DFT results

PBEsol predicts that orthorhombic RhZnSi$_{2}$ (space group Pmmn) has a density of states within about 0.2 eV of the Fermi level of 0.302 states/eV per atom, a shear modulus (Hill average) of 40.42 GPa, a Young's modulus (Hill average) of 110.8 GPa, a Poisson's ratio (Hill average) of 0.371, a longitudinal speed of sound in a polycrystal of 5.507 km/s and a transverse speed of sound in a polycrystal of 2.493 km/s.